First-principles data

formula; symmetry; case; method; remark; result
HfO2:(La,Nb) in the polar Pca2₁ phase, on 6.25% and 6.25% of cation sites respectively; -; clamped to the polar phase's (001) plane at -2% biaxial strain, in its own lowest orientation, one quasi-random Hf28La2Nb2O64 cell; HSE06 on r2SCAN+rVV10 geometries; not checked against measurements; theoretical band gap (counting any defect levels) 4.58 eV
the reaction PtF6(g) + 3/2 (CH3)2NNH2(g) → Pt(s) + CH3NCH2(g) + HCN(g) + 1/2 N2(g) + 6 HF(g); -; -; RPBE//rev-vdW-DF2; this method missed its lab check, putting depositions too far uphill; "electronic reaction energy -7.12 eV; reaction free energy with each gas at 1 bar (200 °C) -11.68 eV; reaction free energy with each gas at 1 bar (300 °C) -12.55 eV; reaction free energy with each gas at 1 bar (400 °C) -13.41 eV"
amorphous indium zinc oxide with an atomic In:Zn ratio of 2:1; -; O atom (bonded to 3 In and 1 Zn at 2.09 to 2.18 Å), defect-free, quenched sample 8; LAK on r2SCAN geometries; "such values missed their lab check; a learned potential made the glass"; quadrupole coupling C_Q of ¹⁷O 2.46 MHz
second saddle point on the aqueous H2O2 cleavage path of the Ti-O bond of Ti(OH)3-OTi(OH)3 (cluster model of TiO2) with the H2O2 O-O bond unbroken; -; "3 further explicit waters, etchant at 1 mol/L, a path on which the metal first binds the new group; at this point: H transfer"; B3LYP-D4/C-PCM; -; "Ti-O distance (bond to the leaving group) 1.805 Å; magnitude of the imaginary frequency 646 cm-1"
amorphous In-Ga-Zn-O (In:Ga:Zn = 2:1:2); -; "O atom (bonded to 1 In, 1 Ga and 2 Zn; 3.55 Å from the defect) at interstitial H (charge +1; as a hydroxyl; nearest metals Zn at 2.5 Å, Ga at 2.5 Å, Zn at 2.5 Å, In at 2.7 Å and In at 2.7 Å)"; r²SCAN; "not checked against measurements; a learned potential made the glass; includes a lasting rearrangement of the glass; without the cell's charged background, about 0.2 eV higher per unit of positive charge; with the core hole its sign may differ"; "initial-state O 1s binding-energy shift (relative to its element's mean in the defect-free film) 0.44 eV; initial-state O 1s binding-energy shift (relative to the same atom without the defect) -0.04 eV"
H2 adsorbed at the hydroxylated (111) facet of bixbyite-structured Y2O3 bearing 3.1 bridging OH groups per nm²; -; coverage 0.52 per nm², intact; r2SCAN+rVV10; -; "shortest bond from adsorbate H to surface Y 2.66 Å; largest change in H-H bond length on adsorption 0.009 Å"
the reaction SiH2Cl2* → SiHCl2* + H* on Si-terminated PtSi(011) (axes b < a < c) precovered with 6.3 Cl per nm²; -; 1.58 nm² cell; r2SCAN+rVV10//rev-vdW-DF2; "the same calculation in rev-vdW-DF2 missed its lab check on clean surfaces' barriers; the surface itself rearranges; it binds differently on the clean surface"; energy of the transition state less that on the clean surface, both relative to the gas 0.76 eV
ordered Hf0.5Zr0.5O2; Pc, #7; Ta replacing Hf next to H in an interstitial position, polar orthorhombic phase, Hf and Zr in alternate (001) planes, charge -1, C1 symmetry, local vibrational mode: the highest of 3, mainly a stretch of Ta-H; r²SCAN; -; share of the mode's kinetic energy (on the defect's H) 0.99
Rh(111) (clean); -; band of the up-and-down vibration of H bonded to three Rh (one mode per cell) at the reacting site before the step C5H5* + H* → CpH (earlier: CpH dissociates at a bond to H), 1.0 nm² cell; rev-vdW-DF2; such values missed their lab check in r2SCAN+rVV10; harmonic wavenumber 1104 cm-1
lattice diffusion of O in fcc Au; -; -; GGA-PBEsol; the same calculation in r2SCAN missed its lab check; "energy of the substitutional O above the most stable state of O there 0.00 eV; energy of the interstitial O above the most stable state of O there 0.03 eV"
amorphous In-Ga-Zn oxide (In:Ga:Zn = 1:3:2); -; In atom (bonded to 6 O at 2.08 to 2.42 Å), defect-free, quenched sample 8; LAK on r2SCAN geometries; "such values missed their lab check, which had only other elements; a learned potential made the glass"; quadrupole coupling C_Q of ¹¹⁵In -109 MHz
unmodified silver (111); -; ordered monolayer of the phosphonic acid C7H9O3P (R-PO(OH)2 → RPO3H* + ½ H2, R = benzyl), 3.97 molecules per nm², 2 per cell; optB88-vdW on rev-vdW-DF2 geometries; "this kind of calculation missed its lab check; such changes were mostly too negative; noisy by about 0.05 eV"; change in work function on coating -0.46 eV